Computed values

Within DFT-PBEsol, the Zr4PtZn(100) surface (C2/m) (slab thickness = 16.3 Å) is found to have a surface energy of 2.20 J m⁻².
MnFe2CoNi2 (P2/m) was studied in DFT (LDA), where its N(E) within ~0.2 eV of E_F equals 0.932 states/eV per atom, its spin polarisation near the Fermi level equals -40.27 % and its largest single-site spin moment (m_max) equals 3.030 Bohr magnetons.